Computed values

| formula | space group | case | method | remark | net p spin on the atom (in its PAW sphere) [electrons] |
|---|---|---|---|---|---|
| alpha-quartz SiO<sub>2</sub> | P3<sub>2</sub>21 | yttrium replacing silicon (YSi), charge +1, spin 1, about C1 symmetry, nucleus: O with 1 Si at 1.67 Å and 1 Y at 2.38 Å, 2.84 Å from the atom with the most spin | HSE06 hybrid DFT | a lower, rearranged state exists | 0.690 |